Calculated properties

Crystal	Space group	System	Functional	Remark	Result
ordered ZnSe$_{0.25}$S$_{0.75}$	P$\bar{4}$3m	Pd$_{\mathrm{i}}$ center, an ordered alloy	r2SCAN meta-GGA	this charge state isn't settled	net atomic charge of Pd from Bader analysis, defect charge state +2 0.36 e
zinc-blende ZnS	F$\bar{4}$3m	Pd$_{\mathrm{Zn}}$ center	r2SCAN meta-GGA	-	net atomic charge of Pd from Bader analysis, defect charge state +1 0.55 e; net atomic charge of Pd from Bader analysis, defect charge state 0 0.46 e; net atomic charge of Pd from Bader analysis, defect charge state -1 0.27 e; net atomic charge of Pd from Bader analysis, defect charge state -2 -0.04 e
monoclinic arsenic(III) selenide	-	Pd$_{\mathrm{As}}$ center, on the 4e site with 3 Se neighbours at a mean 2.42 Å	r²SCAN+rVV10	this charge state isn't settled	net atomic charge of Pd from Bader analysis, defect charge state -1 0.22 e